{"formula": "MnCoNi6", "sg": "P4/mmm", "xc": "PBEsol", "lattice constant a [Å]": 3.484, "lattice constant c [Å]": 7.007, "density [g/cm³]": 9.097, "mean distance to the nearest neighbour [Å]": 2.448, "shortest distance from Ni to its first shell of neighbours [Å]": 2.443, "longest distance from Ni to its first shell of neighbours [Å]": 2.499}
{"formula": "WGa2B2", "sg": "Imm2", "xc": "PBE", "formation energy [eV per atom]": 0.3}
{"formula": "ordered Si0.125Ge0.875", "sg": "P-43m", "case": "+0.8% (111) biaxial strain", "xc": "PET-OMAD-S (machine-learned potential)", "energy relative to the unstrained cell [meV/atom]": 1.369, "mean in-plane stress, positive in tension [GPa]": 1.199}
{"formula": "CsLaSn2S6", "sg": "P4/mmm", "xc": "PET-OMat-S (machine-learned potential)", "lowest optical phonon at the zone centre (negative if imaginary) [cm⁻¹]": -89.71}
{"formula": "B3P2As", "sg": "Imm2", "xc": "rev-vdW-DF2", "remark": "without LO-TO splitting", "highest zone-center phonon [cm⁻¹]": 791}
{"formula": "zirconium nitride (ZrN)", "sg": "P6_3/mmc", "case": "-1.5% biaxial (0001) strain at constant perpendicular cell length", "xc": "LDA", "remark": "doubtful", "mean Fermi velocity [10⁵ m/s]": 4.743}
{"formula": "HfZrNbN3", "sg": "Imm2", "case": "-2% uniaxial strain along [100]", "xc": "PBE", "volume [Å³ per atom]": 11}
{"formula": "Na2InScF6", "sg": "Fm-3m", "xc": "PET-MAD-S 1.6 (machine-learned potential)", "volume [Å³ per atom]": 18}